Calculated properties

formula	symmetry	theory	volume [Å³ per atom]
beta-Sn3N4	P63/m	PET-MAD-S 1.6 (machine-learned potential)	16.8